| crystal | space group | theory | result |
|---|---|---|---|
| Ni1 Ti1 W2 | No. 131 | DFT-r2SCAN | crystal density 13.50 g/cm3; decomposition energy ΔEd (compound minus competing phases) 251 meV per atom; cohesive energy 6.29 eV atom⁻¹; DOS(EF) 1.36 per eV per atom |
| caesium platinide | No. 164 | DFT-r2SCAN | crystal density 5.55 g/cm3; decomposition energy ΔEd (compound minus competing phases) 139 meV per atom; cohesive energy 2.36 eV atom⁻¹ |
| Ag1 Bi3 Ca1 Rh1 Ti1 | No. 129 | DFT-r2SCAN | crystal density 8.73 g/cm3; decomposition energy ΔEd (compound minus competing phases) 151 meV per atom; cohesive energy 3.52 eV atom⁻¹; DOS(EF) 0.40 per eV per atom |
| B3 In2 | No. 11 | DFT-r2SCAN | crystal density 5.69 g/cm3; cohesive energy 4.62 eV atom⁻¹; DOS(EF) 0.19 per eV per atom |
| Sn2 Ti1 W1 | No. 2 | DFT-r2SCAN | crystal density 9.56 g/cm3; DOS(EF) 0.57 per eV per atom |
| Mo3Ge2 | P4/mbm | DFT-r2SCAN | crystal density 9.44 g/cm3; decomposition energy ΔEd (compound minus competing phases) 253 meV per atom; cohesive energy 4.83 eV atom⁻¹; DOS(EF) 0.79 per eV per atom |
| Au1 Ge1 N1 | No. 11 | DFT-r2SCAN | crystal density 10.37 g/cm3; decomposition energy ΔEd (compound minus competing phases) 67 meV per atom; cohesive energy 4.06 eV atom⁻¹; DOS(EF) 0.15 per eV per atom |
| Co6 Si1 W1 | No. 187 | DFT-r2SCAN | crystal density 10.65 g/cm3; decomposition energy ΔEd (compound minus competing phases) 195 meV per atom; cohesive energy 5.05 eV atom⁻¹; DOS(EF) 0.49 per eV per atom |
| As2 Cr1 Li1 Sc1 | No. 62 | r2SCAN+rVV10 | crystal density 4.63 g/cm3; cohesive energy 3.94 eV atom⁻¹ |
| Cd1 Hg3 Rb3 | No. 12 | DFT-r2SCAN | crystal density 5.85 g/cm3; decomposition energy ΔEd (compound minus competing phases) 13 meV per atom; cohesive energy 0.89 eV atom⁻¹; DOS(EF) 0.58 per eV per atom |
| Bi1 C2 Cu1 O6 | No. 152 | r2SCAN+rVV10 | crystal density 5.74 g/cm3; decomposition energy ΔEd (compound minus competing phases) 28 meV per atom; cohesive energy 5.21 eV atom⁻¹ |
| F1 O5 Sb3 Zn1 | No. 9 | r2SCAN+U+rVV10 | crystal density 5.85 g/cm3 |
| Mn1 N4 Pr1 Zn3 | No. 2 | DFT-r2SCAN | crystal density 6.62 g/cm3; decomposition energy ΔEd (compound minus competing phases) 27 meV per atom |
| Mo2 O8 Re1 | No. 12 | r2SCAN+U | crystal density 5.02 g/cm3; decomposition energy ΔEd (compound minus competing phases) 105 meV per atom |
| Hf2 N4 Ti1 | No. 62 | DFT-r2SCAN | crystal density 9.87 g/cm3; decomposition energy ΔEd (compound minus competing phases) 40 meV per atom; cohesive energy 7.00 eV atom⁻¹ |
| As2 C1 Ca5 | No. 12 | DFT-r2SCAN | crystal density 2.91 g/cm3; decomposition energy ΔEd (compound minus competing phases) 95 meV per atom; cohesive energy 3.81 eV atom⁻¹; DOS(EF) 0.12 per eV per atom |
| Ge3 Mo1 O6 | No. 163 | r2SCAN+U | crystal density 4.40 g/cm3; decomposition energy ΔEd (compound minus competing phases) 72 meV per atom |
| NbPdS3 | C2/m | r2SCAN+rVV10 | crystal density 5.10 g/cm3; decomposition energy ΔEd (compound minus competing phases) 116 meV per atom; cohesive energy 4.91 eV atom⁻¹; DOS(EF) 0.41 per eV per atom |
| Sc2AlN3 | Pmn21 | DFT-r2SCAN | crystal density 3.98 g/cm3; decomposition energy ΔEd (compound minus competing phases) 56 meV per atom; cohesive energy 6.28 eV atom⁻¹ |
| Li2 O6 Ru1 W1 | No. 1 | r2SCAN+U | crystal density 6.23 g/cm3 |
| Ba2 Mo1 O6 Zn1 | No. 26 | DFT-r2SCAN | crystal density 5.49 g/cm3; decomposition energy ΔEd (compound minus competing phases) 193 meV per atom; cohesive energy 5.22 eV atom⁻¹ |
| Ni1 Sc2 Se5 | No. 8 | r2SCAN+rVV10 | crystal density 5.26 g/cm3; decomposition energy ΔEd (compound minus competing phases) 69 meV per atom; cohesive energy 4.65 eV atom⁻¹; DOS(EF) 0.19 per eV per atom |
| SnNbO3 | P-1 | r2SCAN+rVV10 | crystal density 5.79 g/cm3; decomposition energy ΔEd (compound minus competing phases) 42 meV per atom; cohesive energy 6.09 eV atom⁻¹; DOS(EF) 0.03 per eV per atom |
| As4 Sn2 Ti1 | No. 164 | r2SCAN+rVV10 | crystal density 5.59 g/cm3; decomposition energy ΔEd (compound minus competing phases) 196 meV per atom; cohesive energy 3.61 eV atom⁻¹; DOS(EF) 0.29 per eV per atom |
| Fe1 In2 Te4 | No. 164 | r2SCAN+rVV10 | crystal density 5.79 g/cm3; decomposition energy ΔEd (compound minus competing phases) 58 meV per atom; cohesive energy 3.16 eV atom⁻¹ |
| F2 Se1 Zr1 | No. 129 | r2SCAN+rVV10 | crystal density 5.46 g/cm3; decomposition energy ΔEd (compound minus competing phases) 83 meV per atom; cohesive energy 5.67 eV atom⁻¹ |
| La1 Mn1 O5 Sn1 | No. 7 | r2SCAN+U | crystal density 6.18 g/cm3 |
| Ge4 La5 Y1 | No. 148 | DFT-r2SCAN | crystal density 5.98 g/cm3; decomposition energy ΔEd (compound minus competing phases) 44 meV per atom; cohesive energy 4.81 eV atom⁻¹; DOS(EF) 0.40 per eV per atom |
| V2Pd2N | R-3m | DFT-r2SCAN | crystal density 9.01 g/cm3; decomposition energy ΔEd (compound minus competing phases) 58 meV per atom; cohesive energy 5.14 eV atom⁻¹; DOS(EF) 1.01 per eV per atom |
| ScRuMoO6 | P-421m | DFT-r2SCAN | crystal density 5.61 g/cm3; decomposition energy ΔEd (compound minus competing phases) 24 meV per atom; cohesive energy 5.98 eV atom⁻¹; DOS(EF) 0.05 per eV per atom |
| Co1 Ge1 La1 | No. 129 | DFT-r2SCAN | crystal density 7.09 g/cm3; decomposition energy ΔEd (compound minus competing phases) 35 meV per atom; cohesive energy 4.78 eV atom⁻¹; DOS(EF) 0.35 per eV per atom |
| Au1 F3 Sn1 | No. 143 | r2SCAN+rVV10 | crystal density 7.48 g/cm3; decomposition energy ΔEd (compound minus competing phases) 164 meV per atom; cohesive energy 3.94 eV atom⁻¹; DOS(EF) 0.06 per eV per atom |